Calculations on LiTiPtAl (F-43m) with PET-OMat-S (machine-learned potential) yield an atomic volume of 14 Å^3/atom.
With PBEsol, we obtain for BiIn4P3 (P-43m, No. 215) an atomic volume of 28 Å^3/atom.
Calculations on cubic dimagnesium germanide with r2SCANh yield an atomic volume of 21 Å^3/atom.
Calculations on gallium(II) oxide (GaO) (Immm, No. 71) ((001) in-plane biaxial strain of +1.5%) with PBEsol yield an atomic volume of 14 Å^3/atom.
Calculations on Ga2AlBAs4 (I-42m) with PBEsol yield an atomic volume of 20 Å^3/atom.
With HSE06+D3, we obtain for TiAs2S6 (R3, No. 146) ((0001) in-plane biaxial strain of -1.5%) an atomic volume of 24 Å^3/atom.
With revTPSS, we obtain for W2GaC (P63/mmc) (at 3 GPa) an atomic volume of 13 Å^3/atom.
Calculations on AlTiZnGa (Pmmm) with PET-MAD-S 1.6 (machine-learned potential) yield an atomic volume of 15 Å^3/atom.
With LDA, we obtain for TiYBr2Cl4 (P1, No. 1) an atomic volume of 25 Å^3/atom.
With rVV10, we obtain for ZrTl2Br6 (R-3, No. 148) an atomic volume of 32 Å^3/atom.
With SevenNet-l3i5 (machine-learned potential), we obtain for Zn4Sr (I4/mmm, No. 139) an atomic volume of 20 Å^3/atom.
Calculations on Al2YScN4 (P2/m, No. 10) with PBEsol yield an atomic volume of 11 Å^3/atom.
With LDA, we obtain for TiHfGe2O8 (I-4, No. 82) (at 4 GPa) an atomic volume of 9 Å^3/atom.
Calculations on Pb4SSe2Te (Pmm2, No. 25) with r2SCAN yield an atomic volume of 31 Å^3/atom.
Calculations on ZrTaC (P3m1, No. 156) with PET-OMAD-S (machine-learned potential) yield an atomic volume of 15 Å^3/atom.
With r2SCAN, we obtain for Zn3Mg2S4Te (R3m, No. 160) an atomic volume of 23 Å^3/atom.